First-principles data

1. ZnBeSi2N4 (Pc), bands: hse06, direction: fastest, kelvin: 300, field: 100, length: 50: ensemble Monte Carlo (on r²SCAN's valleys corrected by HSE06) peak electron drift velocity 1.89 10⁷ cm/s, field E at which electron vd reaches 90% of v_max 210 kV/cm, drop in electron drift velocity from its peak to its value at twice the peak field 19 %, electron drift velocity at 100 kV/cm 1.41 10⁷ cm/s, average electron energy at 100 kV/cm 0.071 eV, average electron velocity over the first 50 nm at 100 kV/cm 1.32 10⁷ cm/s
2. Li2Cd2O3 (C2/m): DFT (r2SCAN) κL along a at 300 K (BTE, r2SCAN) 5.59 W/(m K), component of the lattice thermal conductivity tensor along b at 300 K (DFT-r2SCAN, BTE) 6.67 W/(m K), κL along c at 300 K (r2SCAN-BTE) 5.81 W/(m K), mean free path above which phonons carry half of the heat at 300 K (Boltzmann transport, r²SCAN) 32.6 nm, average lattice thermal conductivity κL at 300 K without isotope scattering (Boltzmann transport equation, r2SCAN) 5.64 W/(m K), 4-phonon to total scattering rate ratio for heat-carrying modes (phonon BTE, r2SCAN, 300 K) 6.5 %
3. Ca2Pd2Ge (Fdd2): DFT (r2SCAN) volume per atom 21.4 A^3/atom
4. MgCdS2 (Pmn2_1), temperature: 300, mass of: S, mass: 79.0: Boltzmann equation in r²SCAN+rVV10, with S's mass set to 79 wave-like tunneling fraction of the lattice thermal conductivity at 300 K from the Boltzmann transport equation in r2SCAN with the mass of one element altered 1.00 %, 4-phonon to total scattering rate ratio τ_4ph⁻¹/τ_tot⁻¹ for heat-carrying modes with one element's mass rescaled (phonon BTE, r2SCAN, 300 K) 16.0 %, phonon mean free path at 50% cumulative lattice thermal conductivity at 300 K (BTE, r2SCAN, one element's mass changed) 83.2 nm, κL along a at 300 K (BTE, r2SCAN, one element's mass modified) 8.01 W/(m K), b-axis lattice thermal conductivity at 300 K (BTE, r2SCAN) with the atomic mass of one element changed 5.75 W/(m K), lattice thermal conductivity along the c axis at 300 K (BTE, r2SCAN, one element's mass modified) 6.27 W/(m K)
5. NaCrW2O8 (P2/c): r²SCAN+U maximum on-site magnetic moment 2.41 μB, net magnetization 0.00 T, ferromagnetic stabilization energy relative to the lowest competing magnetic order -5 meV per magnetic atom
6. ScVNi2Sn2 (R3m), (01-12) surface, no spin: DFT (r2SCAN) (remark: may be polar) surface formation energy 1.68 J/m2
7. CaCu2In (Fm-3m): r²SCAN, for the best-conducting or the mean polarisation (remark: above a zero of ε1 at 3.91 eV that is too damped to count) lowest plasmon energy ħω_p (highest-conductivity or averaged polarization) 11.85 eV
8. Mn5Co6Si (Immm): phonons alone in PBEsol, with the spins held in order, at 300 K intrinsic (phonon-limited) resistivity ρ at 300 K 26.38 μΩ·cm
9. HoPtGa (Pnma): DFT (r2SCAN) formation energy per atom -1.23 eV atom⁻¹
10. InSiS3 (R-3): r²SCAN+rVV10 mass per unit volume 3.65 g/cm3, energy above the lowest-energy combination of other phases -4 meV per atom, E_coh 4.08 eV atom⁻¹
11. Fe3Pd8 (C2/m): DFT (r2SCAN) formation energy per atom -0.15 eV atom⁻¹
12. Cu2CoSiO5 (C2/m), elements: Co and Cu: r²SCAN+U lowest Co–Cu antisite pair formation energy 0.26 eV